## antipolar Pbca Hf0.5Zr0.5O2 (211) slab in vacuum (5 cation layers), bare slab biaxially strained by +1.5%, Hf and Zr on alternating cation planes, indices based on a 10.0 × 5.2 × 5.1 Å unit cell
r2SCAN+rVV10 results
remark: not checked against measurements; it may have no barrier to the lower form; only metastable
mean bond length of O bound to 2 cations (at the face with the higher vacuum level): 2.00 Å
mean Bader charge of O bound to 2 cations (at the face with the higher vacuum level): -1.25 e
mean bond length of O bound to 3 cations (at the face with the higher vacuum level): 2.18 Å
mean Bader charge of O bound to 3 cations (at the face with the higher vacuum level): -1.34 e
mean bond length of O bound to 4 cations (at the face with the higher vacuum level): 2.20 Å
mean Bader charge of O bound to 4 cations (at the face with the higher vacuum level): -1.34 e